Calculated properties

intermetallic Sr$_2$ZnIn$_2$ (C2/m), Zn-site Li, 1 in 6 | MACE-MPA-0 (machine-learned potential) | substitutional energy: 0.18 eV
ordered In$_{0.25}$Ga$_{0.75}$P$_{0.5}$As$_{0.5}$ (Cm) | HSE06 | calculated E$_g$: 1.49 eV
Sr4Mg3Ag (P4/mmm), (110) surface, 14.3 Å film | HISS | calculated E$_g$: 0.00 eV
ordered Ba$_{0.75}$Sr$_{0.25}$O$_2$ (Fmmm) | HSE06 | cell volume per atom: 17.5 Å³/atom
niobium ruthenium boride Nb$_3$Ru$_5$B$_2$ (P4/mbm), neutral vacancy on the Ru sublattice (4-fold site), 40-atom cell | PBEsol | density of states within about 0.4 eV of the Fermi energy: 0.334 states/eV per atom
lithium strontium silver oxide LiSr$_2$AgO$_4$ (P4/mmm), neutral vacancy on the Sr sublattice, 32-atom cell, from the pure elements | SevenNet-l3i5 (machine-learned potential) | formation energy E$_f$: 7.15 eV
intermetallic Ba$_2$SrAu$_6$(10$\bar{1}$0) surface (P6/mmm), 21.4 Å film | HISS | workfunction: 3.19 eV
Zr6GeSb2 (P31m), neutral Zr-on-Sb antisite, 27-atom cell | PBEsol | density of states within about 0.4 eV of the Fermi energy: 0.739 states/eV per atom